Calculated properties

At the HISS level, Zr3TaMo8 (R3m) shows an electronic density of states near the Fermi level (within about 0.4 eV) of 0.363 states/eV per atom.
According to SevenNet-l3i5 (machine-learned potential), HfV3 (P4/nmm) has a K0 of 146 GPa.
At the r2SCAN+rVV10 level, Ag3Ni4W (I4/mmm, #139) shows an enthalpy of formation of 0.3 eV atom⁻¹.
At the hybrid DFT (HSE06) level, LaNiO6Br (P312) (remark: not the ground state; doubtful: two programs disagree under PBEsol) shows a crystal density of 5.483 g/cm³, a mean nearest-neighbour (NN) spacing of 1.873 angstrom, a unit-cell parameter c of 5.084 angstrom and an average of the 6 shortest interatomic distances from the Br site of 1.771 angstrom.
At the PET-OMat-S (machine-learned potential) level, FePdSe4 (P21/c) shows a V/N of 18 Å3/atom.
At the SOGGA11 level, AgAuBr4 (C2/m) shows a photon energy at which the absorption coefficient reaches 10 μm⁻¹ of 0.595 eV, a power reflection coefficient at 589 nm of 24.93 %, a n(589 nm) of 2.075, an Im(ñ) at 589 nm of 1.266, a n(193 nm) of 2.351 and an Im(ñ) at 193 nm of 0.573.
According to DFT (r2SCAN), SnZnMn6 (P-6m2, #187) (remark: not the ground state; doubtful: it includes the strain energy of another functional's geometry) has an enthalpy of formation of 0.3 eV atom⁻¹.
At the hybrid DFT (HSE06) level, CoNi12Li3 (P4/mmm) shows a V/N of 11 Å3/atom.